{"compound": "InGaZnO4 in the amorphous state", "system": "O atom (bonded to 2 In, 1 Ga and 1 Zn; 3.12 Å from the defect) at interstitial H (charge -1; as H on metal; nearest metals In at 1.7 Å, Ga at 2.4 Å, In at 2.6 Å, In at 3.1 Å and In at 3.2 Å)", "method": "DFT (r2SCAN)", "remark": "not checked against measurements; a learned potential made the glass; usually not the lowest form at this charge; without the cell's charged background, about 0.2 eV higher per unit of positive charge; with the core hole its sign may differ", "initial-state O 1s core-level shift (CLS) from the mean O binding energy in the defect-free film [eV]": 0.41, "ΔEB(O 1s, initial state) with respect to the same site in the defect-free cell [eV]": -0.14}